DFT results

Task: estimate the PET-OMat-S+D3(BJ) (machine-learned potential) result for BaTiO3 (Amm2) (+1.5% uniaxial strain along [001]).
Answer: energy relative to the unstrained cell 1.298 meV/atom and uniaxial stress, positive in tension 2.038 GPa

Task: estimate the rev-vdW-DF2 result for orthorhombic WMo3Te8 (Pmm2, #25) (uniaxial strain ∥ [001]: +2%).
Answer: energy relative to the unstrained cell 3.511 meV/atom and uniaxial stress, positive in tension 2.240 GPa

Q: What does DFT (PBEsol) give for Ba2YTaO6 (P4/mmm) (+1% uniaxial strain along [110])?
A: The energy relative to the unstrained cell is 1.109 meV/atom and the uniaxial stress, positive in tension is 2.561 GPa.

Q: What does SevenNet-0 (machine-learned potential) give for monoclinic HfZrTi2Si4 (Pm, #6) (+1.2% biaxial strain parallel to (001))?
A: The energy relative to the unstrained cell is 3.016 meV/atom and the mean in-plane stress, positive in tension is 2.447 GPa.

Task: estimate the MACE-MPA-0 (machine-learned potential) result for a sheet of PbTiBr6 (+0.8% uniaxial strain along a shortest lattice vector).
Answer: energy relative to the unstrained cell 0.081 meV/atom and uniaxial stress, positive in tension 0.055 N/m

Q: What does DFT (PBEsol) give for trigonal BaAuInAs2 (P3m1, #156) (uniaxial strain ∥ [0001]: +3%)?
A: The energy relative to the unstrained cell is 4.366 meV/atom and the uniaxial stress, positive in tension is 1.812 GPa.

Q: What does DFT (PBEsol) give for monoclinic Pb6S3Se2Te (P2/m, #10) (uniaxial strain ∥ [100]: -2%)?
A: The energy relative to the unstrained cell is 1.983 meV/atom and the uniaxial stress, positive in tension is -1.105 GPa.

Task: estimate the PET-OMat-S (machine-learned potential) result for a sheet of Pt2SSe3 (+4.8% biaxial strain in its plane).
Answer: energy relative to the unstrained cell 45.24 meV/atom and mean in-plane stress, positive in tension 3.534 N/m

Q: What does PET-OMAD-S (machine-learned potential) give for tetragonal Ni6GeSi (P4/mmm, #123) (+1% biaxial strain parallel to (001))?
A: The energy relative to the unstrained cell is 1.962 meV/atom and the mean in-plane stress, positive in tension is 2.869 GPa.

Task: estimate the PET-OMat-S (machine-learned potential) result for orthorhombic Ga4PAs3 (Amm2, #38) (+1.5% biaxial strain parallel to (001)).
Answer: energy relative to the unstrained cell 3.355 meV/atom and mean in-plane stress, positive in tension 1.520 GPa

Q: What does MACE-MPA-0 (machine-learned potential) give for cubic perovskite BaZrO3 (+1% biaxial strain parallel to (111))?
A: The energy relative to the unstrained cell is 2.585 meV/atom and the mean in-plane stress, positive in tension is 2.656 GPa.

Q: What does DFT (PBEsol) give for orthorhombic TaSiCSn (Pmm2, #25) (-2.4% biaxial strain parallel to (001)) (remark: doubtful)?
A: The energy relative to the unstrained cell is 14.82 meV/atom.

Task: estimate the DFT (PBE) result for hexagonal Ge3Si3N8 (P-6, #174) (uniaxial strain ∥ [0001]: +1%).
Answer: energy relative to the unstrained cell 1.359 meV/atom and uniaxial stress, positive in tension 4.037 GPa

Task: estimate the SevenNet-0 (machine-learned potential) result for monoclinic Hf2ZrNbN4 (P2/m, #10) (-1.2% biaxial strain parallel to (001)).
Answer: energy relative to the unstrained cell 3.088 meV/atom and mean in-plane stress, positive in tension -3.655 GPa

Task: estimate the PET-MAD-S 1.6 (machine-learned potential) result for tetragonal CsAgO (I4/mmm, #139) (+1% biaxial strain parallel to (001)).
Answer: energy relative to the unstrained cell 0.766 meV/atom and mean in-plane stress, positive in tension 0.434 GPa

Q: What does rev-vdW-DF2 give for rhombohedral SnGeSb2Te5 (R3m, #160) (-2.4% biaxial strain parallel to (0001))?
A: The energy relative to the unstrained cell is 8.369 meV/atom and the mean in-plane stress, positive in tension is -1.747 GPa.